| formula | space group | system | theory | remark | result |
|---|---|---|---|---|---|
| hafnium oxide | No. 29 | O_i–O_i, charge 0, at a 3-fold site of O, C1 symmetry, local vibrational mode: the 2nd highest of 2, mainly a stretch of O-O | HSE06 at r²SCAN's lattice | its lab check passed, but had no case like this | harmonic frequency ω 1040 1/cm |
| (41-53) twin interface in TaN (WC type) | - | - | r²SCAN | not checked against measurements | bulk cleavage energy on the grain boundary planes 6.71 J/m^2 |
| a-HfO2 on monolayer WS2 | - | Hf atom (bonded to 5 O at 1.90 to 2.12 Å; 2.2 Å from the defect's centre; 5.2 Å into the amorphous HfO2 from the interface) at an O vacancy (charge +2; 3.2 Å into the amorphous HfO2 from the interface) in a stack | HSE06 ΔSCF on HSE06+D3(BJ) geometries | atoms' shifts narrowly missed their lab check; one small model of the interface; the frozen core made Hf's shifts 21% too large in test molecules | hafnium 4f binding energy minus its average over the interior of the amorphous HfO2 lacking the defect 0.74 eV |
| a-InGaZnO4 (cooling rate 3 K/ps) | - | O atom (neighbours Ga at 1.80 Å (which has 4 O), Zn at 1.96 Å (4 O), Zn at 1.99 Å (5 O); 3.98 Å from the defect) at an O vacancy holding one H (charge -1; as H on metal; the missing O was bonded to 2 In and 2 Zn; nearest metals In at 1.7 Å, Zn at 1.9 Å, In at 2.1 Å, Zn at 2.4 Å and Ga at 3.4 Å) | LAK ΔSCF on r²SCAN geometries | not checked against measurements; a learned potential made the glass; it may ionize in a larger cell; metals trap two of the electrons, and in HSE06 such forms are almost never as stable as charge +1; without the cell's charged background, about 0.2 eV higher per unit of positive charge | O 1s core-level binding energy shift relative to the O average in the defect-free film -0.80 eV |